Calculated properties

According to r²SCAN, CsGa(SeO3)2 (space group C2/m) has a Se 4p electron count per atom (filled states) of 2.1, a centroid of the occupied Se 4p PDOS (E_VBM = 0) of -4.50 eV, an O 2p electron count per atom (filled states) of 4.9 and a centroid of the occupied O 2p PDOS (E_VBM = 0) of -2.31 eV.